Task: estimate the r2SCAN+rVV10 result for Cu6Sn5(001) (C2/c) on a ZnSiAs2(100) (I-42d) substrate.
Answer: shortest distance across the interface 2.34 Å and interface dipole potential step ΔV -0.28 eV

Task: estimate the r2SCAN+rVV10 result for ZrAl3(001) (I4/mmm) on a LaInO3(001) (Pnma) substrate.
Answer: shortest distance across the interface 1.76 Å and interface dipole potential step ΔV 1.39 eV

Q: What does r2SCAN+rVV10 with HSE06 band edges give for R-3m RbDyO2(0001) on P-4m2 InGaSb2(112) [zincblende (110)] (remark: 4f levels left out)?
A: The VBM of the film relative to the substrate is -0.42 eV and the CBM of the film relative to the substrate is 4.50 eV.

Task: estimate the r2SCAN+rVV10 result for Fddd TiGe2(010) on Pnma SrCaSi(100) (remark: this method failed a lab check: work of separation).
Answer: work of interfacial separation 1.52 J/m^2

Task: estimate the r2SCAN+rVV10 with HSE06 band edges result for Co2MnGa(110) (Fm-3m) on a GaP(110) (F-43m) substrate (remark: this method failed a lab check: a barrier's change between two metals on one substrate).
Answer: Schottky barrier Φn 0.92 eV and Schottky barrier Φp 1.29 eV

Q: What does DFT-r2SCAN give for crystalline Ru3Sc on amorphous Al2O3 with 2 O/nm² between them (remark: a learned potential made the glass)?
A: The metal work function after separation from the dielectric is 3.534 eV and the unrelaxed W_sep is 3.166 J/m^2.

Task: estimate the r2SCAN+rVV10 with HSE06 band edges result for Cu2CdSnTe4(101) (I-42m) covered by KInTe2(100) (I4/mcm).
Answer: VBM of the film relative to the substrate -0.97 eV and CBM of the film relative to the substrate 0.13 eV

Q: What does r2SCAN+rVV10 give for Li2CN2(213) (I4/mmm) on a GaN(110) (F-43m) substrate?
A: The work of interfacial separation is 0.85 J/m^2, the shortest distance across the interface is 1.97 Å and the interface dipole potential step ΔV is -0.99 eV.